Calculations on quartz-type BAsO₄ [P3₁21] with r2SCAN yield an electronic contribution to the dielectric constant of 3.07, a lowest optical phonon frequency of 87 1/cm, a wavenumber of the highest vibrational mode at the Brillouin zone center with TO–LO splitting of 1130 1/cm and a spectral width with ε′ < 0 between 770 and 1250 cm⁻¹ of 201 1/cm.
Calculations on KIBrCl [C2/m] with r2SCAN yield an electronic contribution to the dielectric constant of 3.72.